First-principles data

We ran PET-OMat-S (machine-learned potential) on the (110) facet of MoSi2-type FeAl2 (10.5 Å slab) and found that its specific surface energy is 1.69 J m⁻².